Simulation summary

Compound & Symmetry & System & experiment & Method & Remark & Result \\
\hline
NaBiO2 & C2/c & - & - & hybrid DFT (HSE06) & - & calculated min. direct gap 2.00 eV \\
rhombohedral Fe$_{3}$Mn$_{3}$O$_{8}$ & R-3m & transition: Curie & - & r2SCAN linear response & - & Weiss temperature from linear-response exchange parameters -1280 K; width of the magnon spectrum calculated by linear response 202 meV; spin stiffness D from linear-response theory 763 meV Å² \\
orthorhombic AgF$_{5}$KNi & Pmmm & - & - & r2SCAN+U & - & volume per atom 15 Å³ per atom \\
hexagonal FSbTe & P6$_{3}$mc & - & - & r2SCAN+D4 & - & magnetic moment per atom 0.0 μB per atom \\
hexagonal CuIn$_{3}$Zr$_{5}$ & P6$_{3}$/mcm & - & - & DFT (r2SCAN) & - & E$_{form}$ -0.3 eV per atom \\
monoclinic HgPd$_{2}$Sb$_{2}$ & P2$_{1}$/m & - & - & r2SCAN+rVV10 & - & calculated density 10.10 g cm⁻³; decomposition energy (negative if stable) 27 meV/atom; cohesive energy (E$_{coh}$) 3.36 eV per atom; total DOS at the Fermi energy 0.39 per eV per atom \\
monoclinic Bi$_{2}$CoIrSe$_{2}$ & P2$_{1}$ & - & - & r2SCAN+rVV10 & - & calculated density 11.43 g cm⁻³; decomposition energy (negative if stable) 49 meV/atom; cohesive energy (E$_{coh}$) 4.09 eV per atom \\
LaAl & Pm-3m & - & - & DFT (PBE) & - & magnetic moment per atom 0.0 μB per atom \\
orthorhombic Pd$_{3}$Si & Pnma & - & - & DFT (r2SCAN) & - & volume per atom 15 Å³ per atom \\
rhombohedral LuSe$_{2}$Tl & R-3m & - & - & hybrid DFT (HSE06) & - & calculated min. direct gap 2.49 eV \\
trigonal Br$_{6}$Cs$_{2}$NbV & P-3m1 & - & - & r2SCAN+U+rVV10 & - & volume per atom 31 Å³ per atom \\
rhombohedral N$_{2}$SnSr & R-3m & - & - & DFT (r2SCAN) & - & magnetic moment per atom 0.0 μB per atom \\
Na2LiAlP2 & P-4m2 & - & - & evGW0 from PBE & - & minimum vertical QP gap in eigenvalue-only self-consistent GW with fixed W (evGW0) 2.52 eV \\
monoclinic CsCu$_{3}$Se$_{2}$ & C2/m & - & - & hybrid DFT (HSE06) & - & calculated min. direct gap 1.18 eV \\
orthorhombic CaO$_{6}$SrTc$_{2}$ & Pmc2$_{1}$ & transition: Néel & - & PBE force theorem, Monte Carlo & - & force-theorem Neel temperature 794 K \\
rhombohedral AgBi$_{2}$KSe$_{4}$ & R-3m & - & - & DFT (r2SCAN) & - & calculated band gap 0.9 eV \\
rhombohedral As$_{2}$B$_{2}$Hf$_{8}$Te$_{5}$ & R-3m & - & - & r2SCAN+rVV10 & - & volume per atom 21 Å³ per atom \\
defect chalcopyrite HgIn$_{2}$Te$_{4}$ & I-4 & temperature: 300, carriers: electrons, doping: 19 & electron mobility = 200 cm²/(V s) (defect chalcopyrite, 298 K, structure assignment uncertain) & AMSET in r2SCAN with spin-orbit coupling & - & μ$_{n}$ at room temperature from AMSET 484 cm²/Vs; AMSET-predicted Seebeck coefficient α at room temperature for 10¹⁹ cm⁻³ electron doping -84 μV K⁻¹ \\
PdPtBr4 & R-3 & - & - & r2SCAN+rVV10 & - & calculated density 5.70 g cm⁻³; decomposition energy (negative if stable) 72 meV/atom; cohesive energy (E$_{coh}$) 3.02 eV per atom \\
tetragonal CoO$_{6}$Pt$_{2}$ & P4$_{2}$/mnm & - & - & r2SCAN+U & - & K$_{0}$ 244 GPa \\
rhombohedral BO$_{3}$Rh & R-3c & - & - & hybrid DFT (HSE06) & - & calculated band gap 3.2 eV \\
tetragonal Mn$_{2}$O$_{3}$Pr$_{2}$Se$_{2}$ & I4/mmm & - & - & DFT (r2SCAN) & 4f moments left out & maximum magnetic moment on an individual atom 3.90 Bohr magnetons; magnetization 0.00 T; energetic preference for ferromagnetism over the lowest-lying alternative ordering -185 meV per magnetic atom \\
rhombohedral ClOSc$_{2}$ & R-3m & - & - & r2SCAN+rVV10 & - & magnetic moment per atom 0.0 μB per atom \\
monoclinic AsIrSb & P2$_{1}$/c & - & - & hybrid DFT (HSE06) & - & calculated min. direct gap 1.40 eV \\
trigonal F$_{6}$Li$_{2}$Pd & P-31m & - & - & r2SCAN+rVV10 & - & calculated band gap 2.7 eV \\
CuMo2O7 & P-1 & - & - & DFT (r2SCAN) & - & volume per atom 12 Å³ per atom \\
cubic BaNi$_{3}$Sb$_{3}$ & Pm-3 & - & - & DFT (r2SCAN) & - & E$_{form}$ -0.4 eV per atom \\
monoclinic Rb$_{2}$S$_{5}$Tl$_{8}$ & C2 & - & - & r2SCAN+rVV10 & - & E$_{form}$ -0.6 eV per atom \\
tetragonal InTh & I4$_{1}$/amd & - & - & DFT (r2SCAN) & - & E$_{form}$ -0.4 eV per atom \\
tetragonal BiCaHNa$_{2}$ & P4/mmm & - & - & hybrid DFT (HSE06) & - & magnetic moment per atom 0.0 μB per atom \\
hexagonal AlBBaO$_{4}$ & P6$_{3}$ & - & - & G0W0@r2SCAN (with r2SCAN's spin-orbit coupling added) & - & calculated E$_{g}$^dir (G0W0+SOC) 7.45 eV; lowest direct bandgap relative to the fundamental bandgap (one-shot GW with spin-orbit interaction) 0.12 eV \\
CuAl2O4 & Fd-3m & - & - & DFT (PBE) & - & magnetic moment per atom 0.1 μB per atom \\